Simulation summary

- Li<sub>6</sub>BaCd<sub>2</sub>O<sub>6</sub> (space group R-3): PBEsol incompressibility 88 GPa
- NaAgBeSiS<sub>4</sub> (space group I-4): r2SCAN E<sub>f</sub> -0.9 eV/atom
- Ti<sub>2</sub>Sb<sub>2</sub>O (space group P4/mmm): r2SCAN computed band gap 0.0 eV
- CsHf<sub>8</sub>N<sub>10</sub> (space group R-3m): r2SCAN+rVV10 density of states at the Fermi energy 0.11 per eV per atom
- NaTiS4 (space group C2/c): a fit to the RPA's screening (on r2SCAN's bands) screening parameter 1.19 Å⁻¹
- Ru8In24H (space group Immm), no spin: r2SCAN E<sub>f</sub> -0.2 eV/atom
- La<sub>2</sub>YTaO<sub>7</sub> (space group Cmcm): PBEsol average volume per atom 14 Å3/atom
- NaTaN<sub>2</sub> (space group R-3m): r2SCAN calculated density 8.10 g/cm3, decomposition energy (negative if stable) -166 meV per atom, energy of cohesion 5.77 eV/atom
- Y<sub>8</sub>Bi<sub>5</sub>Sn<sub>3</sub>Te<sub>24</sub> (space group Cm): r2SCAN+rVV10 E<sub>f</sub> -0.9 eV/atom
- Mg<sub>3</sub>Zn<sub>5</sub>Mo<sub>8</sub>O<sub>31</sub>(O<sub>2</sub>) (space group Pm): r2SCAN net spin moment 0.0 Bohr magnetons per atom
- NaHf<sub>5</sub>Ta<sub>3</sub>Sb<sub>4</sub>S<sub>24</sub> (space group P312), (0001) slab: r2SCAN valence band maximum below the vacuum level 5.6 eV
- KZr<sub>2</sub>OTe<sub>2</sub> (space group P4/mmm): r2SCAN+rVV10 E<sub>f</sub> -1.7 eV/atom
- Pd5Tl3 (space group Pmma), (021) surface: r2SCAN E<sub>surf</sub> 1.0 J/m2
- Mg3CdTe4 (space group P-43m), Sb on Te's site: r2SCAN+rVV10, against HSE06's band edges donor level below the CBM 2.43 eV, acceptor level position above E<sub>v</sub> 0.97 eV, depth of the defect's deepest level from the nearer band edge 0.97 eV, acceptor PL peak energy 1.42 eV, classical energy barrier to non-radiative capture at the defect 1.37 eV
- GaAl<sub>4</sub>N<sub>5</sub> (space group R3m): r2SCAN+rVV10 computed band gap 3.8 eV
- Ta4TeSe4S3 (space group R3m): r2SCAN+D4 incompressibility 40 GPa
- TlSmS<sub>2</sub> (space group R-3m): r2SCAN+rVV10 smallest vertical gap to the next band up among states near the conduction band edge 0.16 eV, electron effective mass in the lightest direction 0.59 m_e, heaviest principal electron mass 8.99 m_e, splitting between the spin-up and spin-down conduction band minima 0.00 eV, energy of the next band above the CBM at the same k-point, relative to the CBM 0.25 eV, smallest separation ΔE<sub>min</sub> to the next band for near-edge hole states 1.07 eV
- Mg<sub>6</sub>NiFeO<sub>8</sub> (space group P4/mmm): r2SCAN+U net spin moment 0.0 Bohr magnetons per atom
- LiGeB<sub>6</sub> (space group Cmce): PBEsol computed band gap 1.9 eV
- ThSiSe (space group P2<sub>1</sub>/m): r2SCAN mean specific surface energy of the Wulff polyhedron 0.66 J/m2, proportion of the equilibrium particle surface occupied by the dominant facet type 53 %, flatness of the equilibrium crystal shape 2.4, elongation of the Wulff shape 1.01, ECS sphericity 0.80, formation energy of a 5-nanometer particle -1.202 eV/atom
- WMoGaB<sub>2</sub> (space group Pmmn): r2SCAN incompressibility 266 GPa
- Ba<sub>2</sub>Sc<sub>2</sub>SnSb (space group P4/nmm): r2SCAN+rVV10 (remark: the magnetic order is undecided) maximum magnetic moment on an individual atom 0.61 Bohr magnetons, magnetisation μ<sub>0M</sub> 0.00 T, absolute spin polarisation at the Fermi level 0.00 %, min(E<sub>non</sub>-FM) − E<sub>FM</sub> -2 meV per magnetic atom
- GdFeIn12Se21 (space group P1): r2SCAN+rVV10 E<sub>f</sub> -0.7 eV/atom
- GeSi<sub>7</sub> (space group Pmn2<sub>1</sub>): HSE06 computed band gap 0.8 eV
- Mo6Ru3PtN2 (space group R32): r2SCAN E<sub>f</sub> -0.2 eV/atom
- MgAl<sub>3</sub>GeN<sub>5</sub> (space group Cmc2<sub>1</sub>): HSEsol average volume per atom 11 Å3/atom
- GaAl3O6 (space group C2/m), (100) surface: r2SCAN semilocal ionisation potential IP = E<sub>vac</sub> − E<sub>V</sub> 7.02 eV, EA (semi-local DFT) 2.49 eV
- RuCu (space group R-3m), (0001) slab: r2SCAN E<sub>surf</sub> 1.6 J/m2
- HfGaAlSi (space group I-4m2): r2SCAN calculated density 7.82 g/cm3, energy of cohesion 4.75 eV/atom, density of states at the Fermi energy 0.24 per eV per atom
- ScInAl2O6 (space group Pna21): r2SCAN shear modulus G 78 GPa, elastic modulus 203 GPa
- Y<sub>2</sub>Te<sub>3</sub> (space group C2/m): r2SCAN+D4 incompressibility 25 GPa
- Au<sub>2</sub>Al<sub>3</sub>Si (space group Pn-3m): r2SCAN calculated density 7.84 g/cm3, decomposition energy (negative if stable) 78 meV per atom, energy of cohesion 4.01 eV/atom, density of states at the Fermi energy 0.25 per eV per atom